{"compound": "aqueous-phase [Ru(NO3)(H2O)5]2+", "system": "octahedral, doublet, ligand bound by 1 O; ligand, in any protonation state: nitrate", "method": "ωB97M-V/SMD//B3LYP-D4 with no outer waters", "IAO-derived charge on the ruthenium atom [e]": 1.43, "IAO-derived net charge of bound NO3 [e]": -0.61, "average IAO charge per water ligand [e]": 0.24, "charge of the most positive hydrogen atom in the intrinsic atomic orbital basis [e]": 0.458, "spin population on Ru": 0.91}
{"compound": "aqueous-phase [Ru(CN)(H2O)5]2+", "system": "octahedral, doublet, ligand bound by 1 C; ligand, in any protonation state: cyanide", "method": "ωB97M-V/SMD//B3LYP-D4 with no outer waters", "IAO-derived charge on the ruthenium atom [e]": 1.31, "IAO-derived net charge of bound CN [e]": -0.54, "average IAO charge per water ligand [e]": 0.25, "charge of the most positive hydrogen atom in the intrinsic atomic orbital basis [e]": 0.460, "spin population on Ru": 0.93}
{"compound": "[Ru(SO4)(H2O)5]⁺ dissolved in water", "system": "octahedral, doublet, ligand bound by 1 sulfuryl O; ligand, in any protonation state: sulfate", "method": "ωB97M-V/SMD//B3LYP-D4 with no outer waters", "IAO-derived charge on the ruthenium atom [e]": 1.40, "IAO-derived net charge of bound SO4 [e]": -1.41, "average IAO charge per water ligand [e]": 0.20, "charge of the most positive hydrogen atom in the intrinsic atomic orbital basis [e]": 0.453, "spin population on Ru": 0.91}
{"compound": "aqueous-phase [Ru(HO2)(OH)(H2O)4]2+", "system": "octahedral, triplet, ligand bound by 1 O, protonated at O; ligand, in any protonation state: peroxide", "method": "ωB97M-V/SMD//B3LYP-D4 with no outer waters", "IAO-derived charge on the ruthenium atom [e]": 1.58, "IAO-derived net charge of bound HO2 [e]": -0.19, "IAO fragment charge of the hydroxido ligand [e]": -0.31, "average IAO charge per water ligand [e]": 0.23, "charge of the most positive hydrogen atom in the intrinsic atomic orbital basis [e]": 0.459, "spin population on Ru": 1.34}
{"compound": "aqueous [Ru(NH3)3(H2O)3]³⁺", "system": "octahedral, doublet", "method": "ωB97M-V/SMD//B3LYP-D4 with no outer waters", "IAO-derived charge on the ruthenium atom [e]": 1.33, "mean IAO partial charge per coordinated ammonia molecule [e]": 0.34, "average IAO charge per water ligand [e]": 0.21, "charge of the most positive hydrogen atom in the intrinsic atomic orbital basis [e]": 0.452, "spin population on Ru": 0.99}
{"compound": "aqueous-phase [Ru(C2H8N2)(OH)(H2O)3]2+", "system": "octahedral, doublet, ligand bound by 2 amine N; ligand, in any protonation state: ethylenediamine", "method": "ωB97M-V/SMD//B3LYP-D4 with no outer waters", "IAO-derived charge on the ruthenium atom [e]": 1.26, "intrinsic atomic orbital charge on the ethylenediamine ligand [e]": 0.67, "IAO fragment charge of the hydroxido ligand [e]": -0.47, "average IAO charge per water ligand [e]": 0.18, "charge of the most positive hydrogen atom in the intrinsic atomic orbital basis [e]": 0.446, "spin population on Ru": 0.88}
{"compound": "[RuF4(H2O)2]²⁻(aq)", "system": "singlet state, octahedral geometry", "method": "ωB97M-V/SMD//B3LYP-D4 with no outer waters", "IAO-derived charge on the ruthenium atom [e]": 1.00, "average IAO charge per F ligand [e]": -0.80, "average IAO charge per water ligand [e]": 0.09, "charge of the most positive hydrogen atom in the intrinsic atomic orbital basis [e]": 0.421}
{"compound": "aqueous-phase [RuF(OH)(H2O)4]2+", "system": "octahedral, S = 1", "method": "ωB97M-V/SMD//B3LYP-D4 with no outer waters", "IAO-derived charge on the ruthenium atom [e]": 1.76, "IAO partial charge on coordinated F [e]": -0.58, "average IAO charge per water ligand [e]": 0.28, "IAO fragment charge of the hydroxido ligand [e]": -0.29, "charge of the most positive hydrogen atom in the intrinsic atomic orbital basis [e]": 0.463, "spin population on Ru": 1.56}